{"formula": "Ba8Sb10O27", "sg": "R3", "case": "gap: own, wavelength: 248, period: 100, width: 30, height: 150", "xc": "Meep, on r²SCAN", "wire-grid polarisation extinction ratio for 248 nm light [dB]": 15.3, "transmittance of the wire-grid polariser at a wavelength of 248 nm [%]": 56}
{"formula": "RuTaO4", "sg": "C2/m", "case": "gap: HSE06, wavelength: 248, period: 100, width: 30, height: 150", "xc": "Meep, on r²SCAN", "wire-grid polarisation extinction ratio for 248 nm light [dB]": 17.0, "transmittance of the wire-grid polariser at a wavelength of 248 nm [%]": 57}
{"formula": "Cu2NiSiO5", "sg": "C2/m", "xc": "Meep, on r²SCAN+U with the gap of HSE06", "wire-grid polarisation extinction ratio for 248 nm light [dB]": 6.0, "transmittance of the wire-grid polariser at a wavelength of 248 nm [%]": 72}
{"formula": "MgMoF6", "sg": "R-3", "xc": "Meep, on r²SCAN with the gap of HSE06", "wire-grid polarisation extinction ratio for 248 nm light [dB]": -0.1, "transmittance of the wire-grid polariser at a wavelength of 248 nm [%]": 99}
{"formula": "ZrIrSn", "sg": "P-62m", "xc": "Meep, on r²SCAN", "wire-grid polarisation extinction ratio for 248 nm light [dB]": 31.0, "transmittance of the wire-grid polariser at a wavelength of 248 nm [%]": 49}
{"formula": "MgTeO3", "sg": "Pbca", "xc": "Meep, on r²SCAN with the gap of HSE06", "wire-grid polarisation extinction ratio for 248 nm light [dB]": 1.1, "transmittance of the wire-grid polariser at a wavelength of 248 nm [%]": 96}
{"formula": "Ba4Y2Fe2O11", "sg": "Pmc21", "xc": "Meep, on r²SCAN+U with the gap of HSE06", "wire-grid polarisation extinction ratio for 248 nm light [dB]": 16.1, "transmittance of the wire-grid polariser at a wavelength of 248 nm [%]": 56}
{"formula": "Hf4PdCu", "sg": "Cmmm", "xc": "Meep, on r²SCAN", "wire-grid polarisation extinction ratio for 248 nm light [dB]": 30.4, "transmittance of the wire-grid polariser at a wavelength of 248 nm [%]": 45}
{"formula": "NaAu3O4", "sg": "P21/c", "xc": "Meep, on r²SCAN with the gap of HSE06", "wire-grid polarisation extinction ratio for 248 nm light [dB]": 26.0, "transmittance of the wire-grid polariser at a wavelength of 248 nm [%]": 48}
{"formula": "Ti2ZnIn", "sg": "P4/mmm", "xc": "Meep, on r²SCAN", "wire-grid polarisation extinction ratio for 248 nm light [dB]": 36.2, "transmittance of the wire-grid polariser at a wavelength of 248 nm [%]": 44}
{"formula": "YScO2", "sg": "R-3m", "xc": "Meep, on r²SCAN", "wire-grid polarisation extinction ratio for 248 nm light [dB]": 6.9, "transmittance of the wire-grid polariser at a wavelength of 248 nm [%]": 60}
{"formula": "Fe8N", "sg": "I4/mmm", "xc": "Meep, on r²SCAN", "wire-grid polarisation extinction ratio for 248 nm light [dB]": 23.0, "transmittance of the wire-grid polariser at a wavelength of 248 nm [%]": 47}